- HfTaSe2Te2 (Pm), sheet, 1 layer: PBE (remark: doubtful: it includes the strain energy of another functional's geometry) formation energy -0.8 eV atom⁻¹
- ordered Ta1.5Nb0.5VN3 (P321): PET-OMAD-S (machine-learned potential) second-order elastic constant C44 189.1 GPa, highest Γ-point phonon frequency of the simulation cell 770.0 1/cm, mixing energy relative to TaNbN2 and TaVN2 in the P321 structure 22.11 meV per atom